r2SCAN run on Cu2CrSiSe4 (Pmn21), +1.2% biaxial strain in the (100) plane finished: longest center-to-vertex distance in the Si coordination polyhedron = 2.321 Å, (100) out-of-plane strain = -1.276 %